Calculated properties

| Compound | Space group | Case | Theory | Remark | Result |
|---|---|---|---|---|---|
| amorphous phase of In-Ga-Zn-O with 10:1:1 cation stoichiometry | - | In atom (bonded to 5 O; to 6 O without the defect; 3.97 Å from the defect) at interstitial H (charge -1; as H on metal; nearest metals In at 1.8 Å, In at 2.8 Å, Zn at 2.9 Å, Ga at 3.2 Å and In at 3.2 Å) | HSE06 on r2SCAN geometries | such values missed their lab check, which had only other elements; a learned potential made the glass; usually not the lowest form at this charge; includes a lasting rearrangement of the glass | ¹¹⁵In nuclear quadrupole coupling constant (C_Q) -170 MHz |
| Ge replacing Cu at the (101)[010] STGB in θ-CuAl2 | - | one solute atom per 0.92 nm² | r²SCAN | not checked against measurements; a lower structure of the clean boundary exists | ΔW_sep per solute atom (Rice-Wang), solute at the most stable site of either fracture surface, negative for embrittlement -1.06 eV; work of separation with solute minus that without, per area (solute at the most stable site of either fracture surface) -0.18 J m-2; free surface segregation energy E_seg (bulk CuAl2 substitutional reference, solute in its lowest-energy site on either fracture surface, exothermic negative) -1.14 eV |
| amorphous InGaZnO4 slab bearing 6.9 OH per square nanometer of surface | - | band of the bend of OH bonded to Ga and In (the higher in wavenumber of 2 such; one mode per cell) at the reacting site after the step O-AlCl2* + H2O → O-AlCl(OH)* + HCl (earlier: AlCl3 monomer binds at O-H and loses Cl as HCl), 1.2 nm² cell | rev-vdW-DF2 | not checked against measurements; one small patch, and a learned potential made the glass; the product may have lower forms | IR intensity per cell with the field normal to the surface 4.4 km/mol |
| O vacancy with added S near the amorphous HfO2/amorphous SiO2 interface | - | 0.3 Å into the amorphous HfO2 from interface 1 | r²SCAN | one site in one model; not checked against measurements | binding energy of S relative to a free S atom (positive if bound), charge state +1 before and after binding 3.58 eV; binding energy of S relative to a free S atom (positive if bound), charge state 0 before and after binding 5.05 eV; E_bind of S (isolated-atom reference, positive = stable against loss of the atom), EF at the amorphous HfO2 CBM 5.17 eV |
| dissociation of adsorbed N2H4 into adsorbed NH2NH and H on CH2CHCH2-precovered Mo(321) (2.7 CH2CHCH2 per nm²) | - | 1.11 nm² cell | rev-vdW-DF2 | this method missed its lab check on clean surfaces' barriers; the layer rearranges into a higher form than its reference, and a lower one may exist | intrinsic activation energy of the surface step, from the adsorbed reactant 0.42 eV |
| AP-stacked bilayer PtS2 along the sliding path from AbC AcB to AbC BaC | - | under a vertical pressure of 2 GPa, sites lettered from the bottom, anions in capitals | rev-vdW-DF2 | not checked against measurements | theoretical shear strength for interlayer slip 964 MPa |
| rutile TiO2 supercell (16 formula units) with 1 Ga and 1 V substituting for Ti atoms | - | lowest arrangement found, stress-free, space group Cm, the ideal rutile cell's axes a ≤ b, single domain at 0 K and fixed strain | LDA | the same calculation in r2SCAN+rVV10 missed its lab check; the cell is polar, so this may be a frozen ferroelectric's response; undoped rutile TiO2 comes out much too soft | minimum principal static relative permittivity 115; middle principal value of the diagonalised static permittivity tensor 166; largest principal zero-frequency dielectric constant 178 |
| sapphire (Al2O3) | - | point defect Ni_i, charge +2, spin 1, about S6 symmetry, nucleus: Al with 6 O at 1.81 to 2.08 Å, 2.83 Å from the atom with the most spin, mean of 6 alike | PBEsol on HSE06 geometries | the isotropic part lacks core polarization | ²⁷Al isotropic hyperfine coupling constant -1.11 MHz; ²⁷Al anisotropic hyperfine constant b (A∥ = a + 2b) 0.71 MHz |
| α-cristobalite SiO2(101) with 4.9 F per nm² | - | one impact of a neutral 50 eV Ar atom, incident along the normal, aimed at a point 0.1 Å from the highest Si atom, on a line that passes 0.72 Å from F 1.3 Å above the top and 0.10 Å from Si 0.1 Å below the top, slab at 0 K, depths below the host's highest atom, negative above it | r2SCAN molecular dynamics | one trajectory, not a mean | slab kinetic energy at 209.9 fs 16.13 eV |
| amorphous In-Ga-Zn oxide (In:Ga:Zn = 1:2:1) | - | O atom (bonded to 1 In, 1 Ga and 2 Zn; 3.32 Å from the defect) at interstitial H (charge +1; as a hydroxyl; nearest metals In at 2.6 Å, Zn at 2.7 Å, In at 2.8 Å, Zn at 2.9 Å and In at 3.0 Å) | HSE06 on r2SCAN geometries | such values missed their lab check; a learned potential made the glass; the sign means little, as η is near 1 | oxygen-17 quadrupolar coupling C_Q 3.38 MHz |
| a regular Si-O bond near the interface of Si4O5N2 on Si(001) | - | 1.4 Å into the amorphous Si4O5N2 from interface 1, total charge 0, reaction: among the atoms of Si-O + H2, a step that breaks H-H and forms Si-H and O-H | r2SCAN+rVV10 | one path at one site in one model; a more direct path may be much lower; the products have a lower arrangement; not checked against measurements | energy of the transition state relative to the final state 1.15 eV |
| AlN(10-10) (clean surface) | - | Hf atom (in C9H17HfN2; bonded to 2 N and 5 C, and to 2 N of the surface) of reacted HfCp(NMe2)3 (split into C9H17HfN2 (on Al and N) and C2H6N (on Al)), coverage 0.59 per nm² | r2SCAN+rVV10 | other products may be lower | min. Hf-N bond distance 2.34 angstrom; length of the longest hafnium–nitrogen bond 2.36 angstrom; min. Hf-C bond distance 2.46 angstrom; length of the longest hafnium–carbon bond 2.59 angstrom; closest Hf–N contact distance to the surface 2.15 angstrom; max. Hf-N bond length (adsorbate-substrate) 2.23 angstrom |
| gaseous Cu(acac)(OH2) | - | name: (acetylacetonato)(aqua)copper | binary-encounter-Bethe (BEB) theory on G0W0 levels//ωB97X-D3(BJ) | not checked against measurements | electron-impact ionisation rate coefficient for Maxwellian electrons at kT = 2 eV 8.2e-16 m³/s; electron-impact ionisation rate coefficient for Maxwellian electrons at kT = 3 eV 5.3e-15 m³/s; electron-impact ionisation rate coefficient for Maxwellian electrons at kT = 5 eV 3e-14 m³/s; electron-impact ionisation rate coefficient for Maxwellian electrons at kT = 10 eV 1.5e-13 m³/s |
| bare m-HfO2(-111) | - | reaction H2O → OH* + H* (dissociative adsorption), 1.31 nm² cell | RPBE//r2SCAN+rVV10 | r2SCAN+rVV10 missed its lab check on barriers; a lower path may exist | activation energy from the adsorbed state 0.26 eV; TS energy relative to isolated reactants -0.42 eV; barrier ΔE‡ to the back reaction 0.34 eV |
| Al3 Ru2 | I4/mmm | gold diffusion by exchange with a vacancy, starting from Au on Al's site and a vacancy of Al, whose lowest pair has Au moved to Ru's site, rich limits set by the pure elements or spontaneous vacancies, ignoring other compounds | PBEsol on r2SCAN geometries | the same calculation in r2SCAN missed its lab check; an upper bound; diffusion in real samples may be far faster | activation energy of diffusion with equilibrium vacancies, Ru-rich 2.81 eV; activation energy of diffusion with equilibrium vacancies, Al-rich 3.92 eV |
| tetragonal rutile SnO2 | - | point defect Ca_Sn, net spin 3 μB at charge +1 and 2 μB at charge 0 | HISS | the spin is unsure; such values missed their lab check | FWHM at 0 K of the luminescence from electron capture by a centre of charge +1 0.55 eV |